* Sr2RuMnO6 (space group P4/mbm): hybrid DFT (HSE06) net magnetic moment 0.63 μB/atom